Formula & Method & Remark & Result \\
\hline
interface between thallium(0001) and dititanium nitride (101) (anti-rutile type) & r2SCAN+rVV10 & - & ideal work of separation 1.92 J/m2; metal–substrate work of adhesion Wa (not exceeding 2σ_metal) 0.938 J/m2; angle of contact 0 degrees; interfacial separation 2.09 angstrom \\
Fm-3m TiN(100) on R-3m Bi2Te2Se(0001) & r2SCAN+rVV10 & this method failed a lab check: work of separation & ideal work of separation 0.576 J/m2 \\
hexagonal vanadium aluminum carbide (0001) on top of orthorhombic zinc monoarsenide (100) & r2SCAN+rVV10 & this method failed a lab check: work of separation & ideal work of separation 3.30 J/m2 \\
I4/mmm K2MgH4(001) on Fd-3m Si(110), fit 4 & r2SCAN+rVV10 & - & ideal work of separation 0.259 J/m2; shortest nearest-neighbour distance across the interface 3.36 angstrom; interface dipole potential -1.42 eV \\